Simulation summary

1. tetragonal TiCo3 [I4/mmm], (100) face, 5.3 Å thin film: r2SCAN (remark: doubtful) E_vac − E_F 4.24 eV
2. tetragonal YSc2Al [P4mm], (110) face, 4.7 Å thin film: r2SCAN E_vac − E_F 3.07 eV